An O atom (bonded to 2 In and 1 Ga; 3.36 Å from the defect) at interstitial H (charge -1; as a hydroxyl; nearest metals Ga at 2.4 Å, Zn at 2.5 Å, Ga at 3.1 Å, Ga at 3.6 Å and Zn at 3.6 Å) in low-density a-InGaZnO4 model with ρ = 5.24 g·cm⁻³ was studied in DFT-r2SCAN (remark: such values missed their lab check; a learned potential made the glass; it may ionize in a larger cell; metals trap two of the electrons, and in HSE06 such forms are almost never as stable as charge +1; includes a lasting rearrangement of the glass), where its ¹⁷O quadrupole coupling constant (C_Q) equals 3.85 MHz and its η (EFG) equals 0.81.